Computed values

- gas-phase dissociative ionization e⁻ + MoCl2(NMe2) → MoCl2 + NMe2⁺ (rearranged) + 2 e⁻: PBE0-D3(BJ)//ωB97X-D3(BJ) (remark: not checked against measurements) thermochemical threshold energy at 0 K 9.21 eV
- IGZO (ZnInGaO₄) in R3m, point defect Sr_In, ordered host, 1×10²⁰ defects per cm³ in charge state -1, excluding free-carrier scattering: HSE06 (partly with r²SCAN force constants) + T-matrix and Boltzmann transport (remark: the same calculation in r2SCAN missed its lab check on dopants that give free carriers; the real, disordered material conducts heat much less well) mean phonon-defect scattering rate from the mass change alone (0.5 THz) 0.00084 ns⁻¹, mean phonon-defect scattering rate from the mass change alone (1 THz) 0.013 ns⁻¹, mean phonon-defect scattering rate from the mass change alone (1.5 THz) 0.074 ns⁻¹, mean phonon-defect scattering rate from the mass change alone (2 THz) 0.20 ns⁻¹, mean phonon-defect scattering rate from the mass change alone (3 THz) 9.7 ns⁻¹, mean phonon-defect scattering rate from the mass change alone (4 THz) 4.6 ns⁻¹
- cubic diamond (carbon), Be_C-Be_C complex, charge 0, spin 1, about C3v symmetry, nucleus: C with 4 C at 1.51 to 1.55 Å, 1.51 Å from the atom with the most spin, mean of 3 alike: HSE06 principal ¹³C hyperfine value (smallest in size) -4.26 MHz, principal ¹³C hyperfine value (middle in size) -6.36 MHz, principal ¹³C hyperfine value (largest in size) -6.57 MHz, core-polarization part of the isotropic ¹³C hyperfine coupling 0.15 MHz
- monoclinic gallium sesquioxide, V_Ga-F_O complex, Ga site: 4-fold O coordination, mean distance 1.84 Å, O site: 3-fold Ga coordination, mean distance 1.91 Å, net moment 1 μB (q = -1) and 0 μB (q = -2), metastable geometry for q = -1: DD-r²SCAN (remark: such barriers missed their lab check, and real ones can be far lower) classical capture barrier from the configuration-coordinate curves (electron capture at charge -1) 0.52 eV, Marcus capture barrier (electron capture at charge -1) 0.57 eV
- fluorine-terminated (101) surface of α-cristobalite SiO₂ with 4.9 F atoms/nm², N atom (in C9H17N2Zr; bonded to 2 C and Zr; one of 2 alike) of reacted ZrCp(NMe2)3 (split into C9H17FN2Zr (with F from the slab, with no bond to the surface) and C2H6N (on Si)), coverage 0.61 × 10¹⁴ cm⁻²: PBEsol ΔSCF on r²SCAN+rVV10 geometries (remark: its lab check passed, but had no case like this; other products may be lower) core-level N 1s binding energy (from the vacuum level of the adsorbate-free surface, calibrated to one measured line) 403.47 eV
- gaseous dmap, name: 1-dimethylamino-2-propoxyl radical: binary-encounter-Bethe (BEB) theory on G0W0 levels//ωB97X-D3(BJ) (remark: not checked against measurements) electron-impact ionization rate coefficient (Maxwellian electrons, kT = 2 eV) 4.4e-16 m³/s, electron-impact ionization rate coefficient (Maxwellian electrons, kT = 3 eV) 3.4e-15 m³/s, electron-impact ionization rate coefficient (Maxwellian electrons, kT = 5 eV) 2.2e-14 m³/s, electron-impact ionization rate coefficient (Maxwellian electrons, kT = 10 eV) 1.2e-13 m³/s
- amorphous LaAlO3, reaction Al-O + H2 → Al-H + H-O of one molecule with one Al-O bond, at one 1.76 Å bond picked for a low transition state, with the attacked Al bonded to 4 O, and the leaving O to 1 Al and 3 La at angles of 84°, 123° and 131° to the bond: transition-state theory on r²SCAN+rVV10 (remark: not checked against measurements; a learned potential made the glass; other bonds change too; may be several orders of magnitude too high; the search is unsure in glasses with a metal; the attacked bond doesn't fully break; a higher saddle may lie on the way; no tunnelling or back reaction) log10 of the rate per bond in s⁻¹ (in equilibrium with the gas at 1 bar, 25 °C) -11.0
- Cl/Si₀.₅Ge₀.₅(100)-(2×1) with two Cl per dimer, one on each atom, Si atom (in H2ISi; bonded to 2 H and I, and to Cl of the surface) of reacted SiH2I2 (split into ClH2ISi (with Cl from the slab, with no bond to the surface) and I (on Ge)), coverage 0.82 × 10¹⁴ cm⁻²: r²SCAN+rVV10 (remark: one random arrangement of the alloy; other products may be lower) bond length Si-H 1.47 Å, bond length Si-I 2.44 Å, bond length Si-Cl (to the surface) 2.05 Å, height above the adsorbate-free surface's top heavy atom 3.0 Å
- diamond cubic elemental silicon, Cᵢ-Sb_Si complex, ground-state structure at each charge state q: r2SCAN transition level above valence band (+1/0) 0.36 eV, pressure coefficient of the transition level's height above the valence band (+1/0) -12 meV/GPa, pressure coefficient of the transition level's depth below the conduction band (+1/0) -6 meV/GPa
- lone hafnium adatom on suspended monolayer 1H-WSe₂ with one W vacancy and its entire first Se coordination shell of six atoms also vacant: r²SCAN+rVV10 (remark: this method missed its lab check; may not be converged; includes a lasting relaxation of the sheet; the empty opening is metastable) energy relative to the free atom (at the transition state for passing through) -8.85 eV, energy relative to bulk Hf (at the transition state for passing through) -2.16 eV, energy relative to an adatom on the pristine sheet (at the transition state for passing through) -7.07 eV
- Mn substituting for Mo at the coincidence interface of tetragonal MoSi₂(110) with Ti(0001), 1 solute per 0.71 nm², 4:9 surface unit cell match, twist angle 0.1°, Ti strain 2.8% and 2.5%: r2SCAN (remark: not checked against measurements; an idealized interface, with no sites tried inside the Ti; the conductor would break within itself first) free-surface segregation energy from a substitutional site in bulk MoSi2 (negative if bound) (solute on the MoSi2 fracture surface) -1.37 eV
- amorphous multicomponent oxide with In, Ga and Zn cations in a mole ratio of 1:3:6, O atom (bonded to 1 Ga and 2 Zn at 1.85 to 1.97 Å), quenched structure 8, no defects: r2SCAN (remark: such values missed their lab check; a learned potential made the glass) quadrupole coupling C_Q of ¹⁷O 5.34 MHz, field-gradient asymmetry η 0.46
- hydroxylated (-111) surface of monoclinic HfO₂ with 2.3 terminal OH/nm² and 2.3 bridging OH/nm², band of the bend of CH bonded to two C (mixed with the C-C stretch of CH bonded to two C; the 2nd highest in wavenumber of 9 such; one mode per cell) at the reacting site after the step OH* + aniline → NHPh* + H2O, 1.3 nm² surface cell: rev-vdW-DF2 (remark: not checked against measurements; the product may have lower forms) infrared intensity (per cell, field normal to the surface) 0.9 km/mol
- MoO₂I₂ adsorbed on the Mo(110) surface precovered with 3.6 × 10^14 C₂H₅/cm², supercell area of 1.12 nm²: r²SCAN+rVV10//rev-vdW-DF2 (remark: the same calculation in rev-vdW-DF2 missed its lab check on clean surfaces; it may split as it lands) change in adsorption energy from the clean surface (positive if weaker) 1.32 eV
- ZrSi2 in Cmcm, C49 structure, axes c < a < b: r2SCAN Bader charge of Si (on the site beside 2 Si and 6 Zr) -0.85 e, Bader charge of Zr (on the site beside 10 Si) 1.40 e, Bader charge of Si (on the site beside 4 Si and 4 Zr) -0.55 e
- prereaction complex for the addition WOF₄(g) + HF(g) → W(OH)F₅(g), 2S+1 = 1: ωB97X-D3(BJ) entropy at 298 K and 1 bar relative to the separated reactants -112.1 J/(mol K), total Hirshfeld charge on the first reactant's atoms -0.16 e
- interstitial H in a non-crystalline In-Ga-Zn mixed oxide (In:Ga:Zn = 2:3:1 by moles of metal), q = +1, O–H group with O–Zn = 2.02 Å, O–In = 2.19, 2.25 Å, H···O = 1.59 Å to the next O: r2SCAN (remark: a learned potential made the glass; this method's wavenumbers just missed their lab check) harmonic O-H stretch wavenumber 2703 cm-1, O-H bond length 1.017 Å, Bader charge of H 0.64 e
- wurtzite aluminium nitride, Y_Al-C_N complex, charge 0, spin 1/2, about C3v symmetry, nucleus: N with 4 Al at 1.92 to 1.95 Å and 1 Y at 2.98 Å, 5.2 Å from the atom with the most spin: PBEsol on HSE06 geometries isotropic ¹⁴N hyperfine coupling a 0.70 MHz, axial ¹⁴N hyperfine coupling b (A∥ = a + 2b) 0.41 MHz, quadrupole coupling eQVzz/h of ¹⁴N 0.39 MHz, net spin on the atom (in its Voronoi cell) 0.008 electrons
- Sb on Si's site near the interface of SiO2 on Si0.75Ge0.25(001) strained to Si, 1.7 Å deep in the a-SiO₂ layer measured from interface 1, bonded to 4 O: HISS (remark: one site in one model; shallow levels aren't counted; includes a wider rearrangement of the stack) stable charge with the Fermi level at the VBM of Si0.75Ge0.25 1 e, stable charge with the Fermi level at the CBM of Si0.75Ge0.25 -1 e
- gaseous P(NEtMe)2(OH), name: bis(ethylmethylamino)(hydroxy)phosphine: binary-encounter-Bethe (BEB) theory on Hartree-Fock orbitals with an ωB97M-V threshold (remark: this method missed its lab check) peak total electron-impact ionization cross section 25.1 Å²
- Ta₂O₅ in the amorphous state, one triplet O2 molecule, static, min.-energy site, 1 cell, d(center–nearest atom) = 2.51 Å in pristine glass, min. contact d(O···O) = 2.62 Å: r²SCAN+rVV10 (remark: a learned potential made the glass; the search can miss sites where the gas takes an electron or reacts) harmonic wavenumber of the guest with the glass held still (highest mode) 1620 cm-1, harmonic wavenumber of the guest with the glass held still (2nd highest mode) 240 cm-1, harmonic wavenumber of the guest with the glass held still (3rd highest mode) 190 cm-1, harmonic wavenumber of the guest with the glass held still (4th highest mode) 140 cm-1, harmonic wavenumber of the guest with the glass held still (5th highest mode) 120 cm-1, harmonic wavenumber of the guest with the glass held still (6th highest mode) 70 cm-1
- interstitial Ga near the interface of amorphous Al2O3 on amorphous InGa3Zn2O8, 1.3 Å into the amorphous InGa3Zn2O8 from interface 1, bonded to 4 O at charge +3, bonded to 1 Ga + 3 O at charge +1: HSE06 (remark: one site in one model; one charge is only metastable; includes a wider rearrangement of the stack; the defect moves or rebonds away from this site; not converged with the cell's size; an unsure charge correction; this method missed its lab check; includes rebonding) mass-weighted displacement ΔQ between the charge states (+3/+1) 25.6 amu^½ Å
- scandium trialuminide (Al₃Sc) in Pm-3m, L1₂, equal biaxial tensile strain within (111), zero stress normal to the plane: r2SCAN (remark: past the first instability in r2SCAN) distance between the Al-Al neighbours that the load stretches most (at 12% biaxial strain) 3.233 Å, distance between the Al-Al neighbours that the load stretches most (at 14% biaxial strain) 3.291 Å, distance between the Al-Al neighbours that the load stretches most (at 16% biaxial strain) 3.349 Å, distance between the Al-Al neighbours that the load stretches most (at 18% biaxial strain) 3.407 Å, distance between the Al-Al neighbours that the load stretches most (at 20% biaxial strain) 3.464 Å, distance between the Al-Al neighbours that the load stretches most (at 22% biaxial strain) 3.522 Å
- IrAl in Pm-3m, Na diffusion via vacancies, substitutional on the Ir site, paired with V_Ir: r2SCAN (remark: this method missed its lab check; the ideal crystal is unstable in this method; an upper bound) activation energy of diffusion at a fixed vacancy concentration 5.16 eV
- p(2×2)-O/Ir(111) (0.25 ML, fcc hollow), Cl atom (in Cl2Ga; bonded to Ga) of reacted GaCl3 (split into Cl2Ga (on Ir) and Cl (on Ir)), coverage 0.98 × 10¹⁴ cm⁻²: r²SCAN on r²SCAN+rVV10 geometries (remark: other products may be lower) Bader charge of Cl (ground state) -0.51 e, Bader charge of Cl (with the core hole, counting its charge) 0.09 e, adsorbate's gain of Bader electrons with the core hole (which overstates the charge transfer) 0.71
- SiOₓ (amorphous, x = 1.75, cell formula Si₄₀O₇₀), reaction Si-Si + HCl → Si-Cl + H-Si of one molecule with one Si-Si bond, attack at Si bearing 3 O and 1 Si, leaving Si bearing 3 O and 1 Si at 102°, 103° and 132° to the reacting bond, one 2.35 Å bond chosen for low transition-state energy: r²SCAN+rVV10 (remark: not checked against measurements; the glass is a bond-switching model) energy of the molecule beside the bond before it reacts (relative to the free gas and the empty glass) -0.38 eV
- amorphous In-Ga-Zn oxide (In:Ga:Zn = 5:1:3), O atom (bonded to 2 In and 1 Zn at 1.95 to 2.12 Å), defect-free, quenched sample 6: r2SCAN (remark: such values missed their lab check; a learned potential made the glass) quadrupole coupling C_Q of ¹⁷O 4.57 MHz, field-gradient asymmetry η 0.53
- amorphous In-Ga-Zn oxide (In:Ga:Zn = 2:1:3), O atom (bonded to 1 Ga and 2 Zn; 2.94 Å from the defect) at interstitial H (charge -1; as H on metal; nearest metals Ga at 1.6 Å, Zn at 1.9 Å, Zn at 3.1 Å, In at 3.2 Å and In at 3.3 Å): r2SCAN (remark: not checked against measurements; a learned potential made the glass; usually not the lowest form at this charge; includes a lasting rearrangement of the glass; without the cell's charged background, about 0.2 eV higher per unit of positive charge; with the core hole its sign may differ) initial-state O 1s binding-energy shift (relative to its element's mean in the defect-free film) 0.10 eV, initial-state O 1s binding-energy shift (relative to the same atom without the defect) 0.05 eV
- InAlP2 (P-4m2) with Ge on 3.12% of the P sites (6.8×10²⁰ cm⁻³), ordered alloy, periodic array of neutral dopants, at the undoped r2SCAN lattice, no spin-orbit coupling: LAK on r²SCAN geometries (remark: not checked against measurements) shift of the valence band edge on doping (aligned at the host's cores) 0.048 eV, spectral weight kept by the valence band edge 77 %, share of the valence band edge on Ge 7.2 %, spin splitting of the valence band edge (minority minus majority) -0.118 eV, shift of the conduction band edge on doping (aligned at the host's cores) 0.018 eV, spectral weight kept by the conduction band edge 99 %
- amorphous multicomponent oxide with In, Ga and Zn cations in a mole ratio of 1:4:1, O atom (bonded to 1 In and 2 Ga; to 1 In and 3 Ga without the defect; 2.90 Å from the defect) at an O vacancy holding two H (charge 0; as two H on metals; the missing O was bonded to 1 In, 1 Ga and 1 Zn; nearest metals Ga at 1.7 Å, Zn at 2.1 Å, In at 2.3 Å, Ga at 3.3 Å and Ga at 3.7 Å): LAK on r²SCAN geometries (remark: such values missed their lab check; a learned potential made the glass) quadrupole coupling C_Q of ¹⁷O 2.92 MHz
- B on Si's site with added H near the interface of SiO2 on the polar faces of 4H-SiC, 3.7 Å into the 4H-SiC from interface 1, the Si face, (0001), of 4H-SiC against SiO2: HISS (remark: one site in one model; one charge is only metastable; the same calculation in HSE06 missed its lab check) transition level above valence band of 4H-SiC (0/-1) 4.09 eV
- Zn/Zr co-substituted AlN in the layered hexagonal phase, kept flat, with cation-site fractions of 8.33% and 8.33%, respectively, Al₄₀Zn₄Zr₄N₄₈ SQS supercell, one configuration, coherent with wurtzite (0001) at +2% biaxial strain: r²SCAN+rVV10 mean Bader charge of Al 2.52 e, mean Bader charge of Zn 1.13 e, mean Bader charge of Zr 2.30 e, mean Bader charge of N -2.39 e